Simulation summary

With DFT-LDA, we obtain for the (100) surface of Y5SiSe4 (I4/m) (9.0 Å film) (remark: doubtful: it includes the strain energy of another functional's geometry) a specific surface energy of 1.18 J m⁻².
With PET-MAD-S 1.6 (machine-learned potential), we obtain for CdZn4SSe4(100) surface (I-4m2) (6.0 Å thick layer) a specific surface energy of 0.47 J m⁻².
Calculations on AuAg(11-20) surface (P-6m2) (8.6 Å thick layer) with DFT-LDA (remark: doubtful: it includes the strain energy of another functional's geometry) yield a specific surface energy of 1.38 J m⁻².
With DFT-LDA, we obtain for Hf2AlC MAX phase(11-20) surface (P63/mmc) (8.1 Å thick layer) (remark: doubtful: it includes the strain energy of another functional's geometry) a specific surface energy of 2.68 J m⁻².
With DFT-LDA, we obtain for Pb2CdSn2S5(11-20) surface (R-3m) (8.1 Å thick layer) (remark: doubtful: it includes the strain energy of another functional's geometry) a specific surface energy of 0.42 J m⁻².
Calculations on TiV2Mo(110) surface (F-43m) (6.5 Å thick layer) with DFT (PBEsol) yield a specific surface energy of 2.50 J m⁻².
With BLYP, we obtain for Nb2AuC(11-20) surface (R3m) (4.7 Å thick layer) (remark: doubtful: it includes the strain energy of another functional's geometry) a specific surface energy of 1.73 J m⁻².
With MACE-MPA-0 (machine-learned potential), we obtain for Cs2GeCl5Br(100) surface (I4mm) (11.0 Å thick layer) a specific surface energy of 0.10 J m⁻².
Calculations on LaYRuCu(110) surface (F-43m) (4.9 Å thick layer) with vdW-DF3-opt1 (remark: doubtful: it includes the strain energy of another functional's geometry) yield a specific surface energy of 0.96 J m⁻².
With EAM (force field), we obtain for TiTaCu(100) surface (P4/nmm) (4.8 Å thick layer) a specific surface energy of 1.87 J m⁻².
With MACE-MPA-0 (machine-learned potential), we obtain for inverse perovskite Sr3GeO(001) surface (Pnma) (3.5 Å thick layer) a specific surface energy of 0.63 J m⁻².
Calculations on the (010) surface of RuAgO4 (P-1) (4.8 Å film) with DFT (PBEsol) yield a specific surface energy of 0.36 J m⁻².
With BLYP, we obtain for BaPd2Ge(11-20) surface (P63/mmc) (10.9 Å thick layer) (remark: doubtful: it includes the strain energy of another functional's geometry) a specific surface energy of 0.52 J m⁻².
Calculations on CaAuIn2(010) surface (Cmcm) (10.8 Å thick layer) with HISS+SOC (remark: doubtful: it includes the strain energy of another functional's geometry) yield a specific surface energy of 0.72 J m⁻².
With HSE06 hybrid DFT, we obtain for Fe4Al3Si(110) surface (P4/mmm) (4.0 Å thick layer) (remark: doubtful: it includes the strain energy of another functional's geometry) a specific surface energy of 0.96 J m⁻².
With r2SCAN meta-GGA, we obtain for NbVSb4(010) surface (Cm) (7.2 Å thick layer) a specific surface energy of 1.23 J m⁻².
Calculations on CuIn4(001) surface (P4/nbm) (5.8 Å thick layer) with DFT (PBEsol) yield a specific surface energy of 0.48 J m⁻².
Calculations on strontium digermanide(11-20) surface (R-3m) (8.2 Å thick layer) with LAK (remark: doubtful: it includes the strain energy of another functional's geometry) yield a specific surface energy of 0.70 J m⁻².
With MACE-MPA-0 (machine-learned potential), we obtain for the (010) surface of Ca2Ni (Pnma) (7.9 Å film) a specific surface energy of 0.64 J m⁻².
With r2SCAN meta-GGA, we obtain for TiNbCN(001) surface (C2/m) (15.5 Å thick layer) a specific surface energy of 1.86 J m⁻².
Calculations on the (100) surface of SrCo2GeN (Cmcm) (5.8 Å film) with vdW-DF3-opt2 (remark: doubtful: it includes the strain energy of another functional's geometry) yield a specific surface energy of 1.66 J m⁻².
With r2SCAN meta-GGA, we obtain for the (010) surface of Ag2ClBr (Fmm2) (17.7 Å film) a specific surface energy of 0.10 J m⁻².
With SG4, we obtain for RuIr3(0001) surface (P63/mmc) (10.9 Å thick layer) (remark: doubtful: it includes the strain energy of another functional's geometry) a specific surface energy of 2.82 J m⁻².
With r2SCAN meta-GGA, we obtain for V2CoNi2Si4(11-20) surface (P3m1) (7.5 Å thick layer) a specific surface energy of 1.72 J m⁻².